DFT results

Formula, Space group, System, Method, Remark, Result, expt.
B19 MoPt, -, +1% [001] uniaxial strain, MEAM (force field), -, average volume per atom 14.9 Å3/atom, -
tetragonal W2RuNi, P4/mmm, -, DFT (r2SCAN), -, mean density of states in a window of roughly ±0.2 eV centred on EF 0.521 states/eV per atom; average Fermi velocity 5.309 10⁵ m/s, -
monoclinic ordered In0.5Al0.5P0.5As0.5, Cm, -, HISS+SOC, -, calculated lowest direct bandgap 2.232 eV, -
HfAuAg, I4mm, -, hybrid DFT (HSE06), doubtful: it includes the strain energy of another functional's geometry, E_form -0.29 eV/atom, -
trigonal PNSe, P3_2, -, DFT (r2SCAN), -, calculated density 3.674 g/cm³; average nearest-neighbor distance ⟨dNN⟩ 1.805 Å; unit-cell parameter a 5.603 Å; cell parameter along the c axis 6.183 Å; average nearest-neighbor distance at the 2-coordinate Se site 2.285 Å, -
wurtzite AlN, -, -2.4% isotropic strain within the (10-10) plane, DFT (r2SCAN), -, min. optical phonon freq. at Γ (imag. as negative) 249.2 1/cm; average κL at 300 K 393.8 W/m-K; κL perpendicular to c at 300 K 402.9 W/m-K; c-axis phonon thermal conductivity κph at T = 300 K 375.7 W/m-K; average lattice thermal conductivity of the isotopically pure crystal at 300 K 394.3 W/m-K, "unstrained AlN (P63mc): thermal conductivity = 285 W/(m K) (300 K); unstrained AlN (hexagonal, P63mc): thermal conductivity = 285 W/(m K); unstrained AlN (wurtzite, P63mc): thermal conductivity = 2.85 W/(cm K) (300 K, highest measured value)"
rhombohedral BaTiF6, R-3m, -1.2% [11-20] uniaxial strain, DFT-PBEsol, -, static εr 12.8, -
triclinic LiAgPbSnS2Se2, P1, -, DFT (r2SCAN), -, E_form -0.65 eV/atom, -